DFT results

compound & symmetry & system & functional & remark & A_iso(⁶⁹Ga) [MHz] & anisotropic part (A∥ − a_iso)/2 of the ⁶⁹Ga hyperfine interaction [MHz] \\
\hline
wurtzite GaN & P63mc & Mn on Ga's site next to P on N's site, charge +1, spin 3/2, about Cs symmetry, nucleus: Ga with 4 N at 1.93 to 1.95 Å, 3.29 Å from the atom with the most spin, mean of 2 alike & HSE06 & the isotropic part lacks core polarization & 21.3 & 1.60 \\